At the optB86b-vdW level, Sb replacing Hg in monoclinic In4HgSeTe2 (P2/m) (substitution level 1/4) shows an average DOS within approximately ±0.4 eV of the Fermi level of 0.380 states/eV per atom.
At the evGW0@PBEsol level, rhombohedral CdSbO3 (R3) shows a calculated band gap of 2.18 eV.
According to revTPSS, monoclinic RuAsSe(001) surface (P2_1/c) (slab thickness = 8.5 Å) (remark: doubtful: a missing or small moment may come from starting with too little spin, or none) has a workfunction of 4.82 eV.
At the HSE06 level, a (0001) film of Co (≈10 Å thick, Co → Ir substitution at the outermost Co sites) shows a workfunction of 5.41 eV.
At the r²SCAN level, Sc3Ru3BP2 (P-62m) shows an atomic volume of 14.1 Å3/atom.
At the HSE06 level, orthorhombic LaNi2Al5(010) surface (Immm) (slab thickness = 17.5 Å) (remark: doubtful: it includes the strain energy of another functional's geometry) shows a surface energy of 1.70 J/m2.
At the r²SCAN level, Ba2Y2O5 (C2/m) shows a conduction-band effective mass of 0.71 m0.
According to HSE12, orthorhombic MgH2OCl2(001) surface (Pnma) (slab thickness = 11.3 Å) has an E_vac − E_VBM of 6.59 eV.